Simulation summary

[ωB97M-V/SMD//B3LYP-D4] aq. HO2⁻ oxidation of SiH2(OH)-GeH3 (Si-Ge bond, cluster model for SiGe), 3 further explicit waters, etchant at 1 mol/L, multistep oxidation (remark: this method missed its lab check; the change with temperature is unreliable; ωB97M-V's barriers for Ge and SiGe are far above those from measured etch rates): Gibbs energy of activation at 80 °C taken as the largest increase from the reactants or any preceding minimum = 34.5 kJ/mol, log10 of the Eyring rate constant per bond (s⁻¹) at 80 °C and 1 M etchant = 7.8
[ωB97M-V/SMD//B3LYP-D4] the aqueous oxidation of the Si-H bond of Si(GeH3)2F-H (a cluster model of SiGe) by peracetic acid, 3 further explicit waters, etchant at 1 mol/L, multistep oxidation (remark: this method missed its lab check; the change with temperature is unreliable): Gibbs energy of activation at 80 °C taken as the largest increase from the reactants or any preceding minimum = 102.4 kJ/mol, log10 of the Eyring rate constant per bond (s⁻¹) at 80 °C and 1 M etchant = -2.3
[ωB97M-V/SMD//B3LYP-D4] aqueous cleavage of the Si-O bond of Si(OH)3-OCH3 (a cluster model of deposited SiO2) by HF with H3O⁺, 3 further explicit waters, etchant at 1 mol/L, its parts already together, associative path (remark: this method missed its lab check; the change with temperature is unreliable): Gibbs energy of activation at 80 °C taken as the largest increase from the reactants or any preceding minimum = 67.1 kJ/mol, lg(k/s⁻¹) per bond from Eyring theory at 80 °C and c(preassociated etchant) = 1 mol/L = 2.9
[ωB97M-V/SMD//B3LYP-D4] aqueous cleavage of the Ga-O bond of Ga(OH)2(H2O)-OSn(OH)3 (a cluster model of an oxide of In, Ga, Zn or Sn, such as IGZO or ITO) by OH⁻, 3 further explicit waters, etchant at 1 mol/L, hydrolysis (remark: this method missed its lab check; the change with temperature is unreliable; the metal has fewer neighbors than in many solids, so may react far more easily than its film; the metal may hold too few waters; ωB97M-V's barriers on metals are below measured ones; forms with a further bridge, which can be much lower, were left out): Gibbs energy of activation at 80 °C taken as the largest increase from the reactants or any preceding minimum = 22.9 kJ/mol, log10 of the Eyring rate constant per bond (s⁻¹) at 80 °C and 1 M etchant = 9.5